Simulation summary

We ran r²SCAN+rVV10 on In₂NaRbTe₄ (P4/mcc) and found that its net spin moment is 0.00 Bohr magnetons per atom.
We ran r²SCAN on Cu₂MgO₄ (P1̄) and found that its net spin moment is 0.00 Bohr magnetons per atom.
We ran r²SCAN on BCs₄I₃S₂ (P6̄2m) and found that its net spin moment is 0.00 Bohr magnetons per atom.
We ran GGA-PBE on Se₃TaZr (P6₃22) and found that its net spin moment is 0.00 Bohr magnetons per atom.
When CdHg₂Te₄Tl₂ (C2/c) is calculated with r²SCAN+rVV10, the net spin moment is 0.00 Bohr magnetons per atom.
When NaTcSi2O6 (C2/c) is calculated with r²SCAN (remark: the magnetic order is undecided), the net spin moment is 0.20 Bohr magnetons per atom.
When InKS₆Tl₈ (I4/m) is calculated with r²SCAN+rVV10, the net spin moment is 0.00 Bohr magnetons per atom.
When Na₂NiO₄Sn (P2/m) is calculated with r²SCAN, the net spin moment is 0.00 Bohr magnetons per atom.
When CoNbI6 (R3) is calculated with r²SCAN+U+rVV10 (remark: the magnetic order is undecided), the net spin moment is 0.00 Bohr magnetons per atom.
We ran r²SCAN on F₆HgK₂ (Fm3̄m) and found that its net spin moment is 0.00 Bohr magnetons per atom.
When Be₂HN (R3̄m) is calculated with r²SCAN, the net spin moment is 0.00 Bohr magnetons per atom.
We ran r²SCAN on F₄MnNa₄O (P4/nmm) and found that its net spin moment is 0.00 Bohr magnetons per atom.
When NbTe₄Tl₃ (I4̄3m) is calculated with r²SCAN, the net spin moment is 0.00 Bohr magnetons per atom.
We ran GGA-PBE on As₂F₂GeO₄ (P1) and found that its net spin moment is 0.00 Bohr magnetons per atom.
We ran GGA-PBE on CePbTl (P6₃/mmc) and found that its net spin moment is 0.00 Bohr magnetons per atom.
We ran r²SCAN on CaRhTeO6 (P312) (remark: the magnetic order is undecided) and found that its net spin moment is 0.11 Bohr magnetons per atom.
We ran HSEsol on cesium dititanate (C2/m) and found that its net spin moment is 0.00 Bohr magnetons per atom.
When Br₅PtRb₂ (I4/mmm) is calculated with r²SCAN, the net spin moment is 0.00 Bohr magnetons per atom.
When MgO₆Si₂Zn (C2/c) is calculated with r²SCAN, the net spin moment is 0.00 Bohr magnetons per atom.
When AuGa (Pm-3m) is calculated with r²SCAN, the net spin moment is 0.00 Bohr magnetons per atom.
When B₅CTa₄ (Cmcm) is calculated with r²SCAN, the net spin moment is 0.00 Bohr magnetons per atom.
When AuCu3-type Sn₃U is calculated with r²SCAN, the net spin moment is 0.00 Bohr magnetons per atom.
We ran r²SCAN+rVV10 on AuInSe₄Tl₂ (I4/mcm) and found that its net spin moment is 0.00 Bohr magnetons per atom.
When AsLa₂Pt (I4₁/amd) is calculated with r²SCAN, the net spin moment is 0.00 Bohr magnetons per atom.
When Ti2BS (P-3m1) is calculated with GGA-PBE, the net spin moment is 0.00 Bohr magnetons per atom.
When La₃Mo₇Nb₃S₂₃ (C2/m) is calculated with r²SCAN+rVV10, the net spin moment is 0.00 Bohr magnetons per atom.
We ran r²SCAN on CsLaMn₄N₄ (P4/mmm) and found that its net spin moment is 0.00 Bohr magnetons per atom.
We ran r²SCAN+U on NaV2O4 (Pmm2) (remark: the magnetic order is undecided) and found that its net spin moment is 0.43 Bohr magnetons per atom.
We ran r²SCAN on LuNi₂Pb (Fm3̄m) and found that its net spin moment is 0.00 Bohr magnetons per atom.
When AgZnF4 (P21/c) is calculated with r²SCAN+rVV10, the net spin moment is 0.00 Bohr magnetons per atom.
When CaCdNaPt₂ (Pmmm) is calculated with r²SCAN, the net spin moment is 0.00 Bohr magnetons per atom.
We ran r²SCAN on CuFe₂S₄V (P4̄2m) and found that its net spin moment is 0.00 Bohr magnetons per atom.